Compound & Space group & System & Theory & Remark & Formation energy from the elements [eV/atom] & experiment \\
\hline
SnPbMg$_{2}$Se$_{2}$Te$_{2}$ & P3m1 & m/n superlattice, m = 1, n = 1 & PBEsol & - & -0.62 & - \\
BiInP$_{2}$ & R3m & - & RPA@r2SCAN & doubtful: it includes the strain energy of another functional's geometry & 0.13 & - \\
niobium disulfide & R$\bar{3}$m & - & rev-vdW-DF2 & - & -1.18 & NbS2 (phase not stated): formation enthalpy -356 kJ/mol (298.15 K) \\
ZrSeS & P2/m & - & r2SCAN+D3(BJ) & - & -1.72 & - \\
CuAuS$_{2}$F$_{2}$ & P2/m & m/n superlattice, m = 1, n = 1 & HSE06+D3(BJ) & - & -0.46 & - \\
HfScRu & Pmma & 2 + 2 superlattice & r2SCAN & - & -0.51 & - \\
Ta$_{3}$Nb$_{3}$Zn$_{2}$ & R$\bar{3}$ & m/n superlattice, m = 2, n = 2 & MS-B86bl & doubtful: it includes the strain energy of another functional's geometry & 0.04 & - \\
YGe2 & I41/amd & - & HSE06 & - & -0.57 & - \\
BaSrAu$_{2}$Si$_{2}$ & P$\bar{6}$m2 & m/n superlattice, m = 2, n = 2 & MS-PBEl & doubtful: it includes the strain energy of another functional's geometry & -0.61 & - \\
CePt$_{4}$ & I4/mmm & - & LDA+SOC & - & -0.50 & - \\
Cu2AlB2 & Cmmm & - & PET-OMat-S (machine-learned potential) & - & 0.18 & - \\
InCl & Fm-3m & - & HSE06 & - & -0.83 & InCl (P213): formation enthalpy -186 kJ/mol, or -0.964 eV/atom (298 K) \\
Co$_{2}$ZnSi & P4/mmm & - & PBEsol & - & -0.45 & - \\
TaSeS & Cm & - & rMS-RPBEl & doubtful: it includes the strain energy of another functional's geometry & -0.78 & - \\
LuOBr & - & sheet & LDA & doubtful: it includes the strain energy of another functional's geometry & -3.20 & - \\
YCu3As2 & P-3m1 & - & HSE06 & doubtful: it includes the strain energy of another functional's geometry & -0.65 & - \\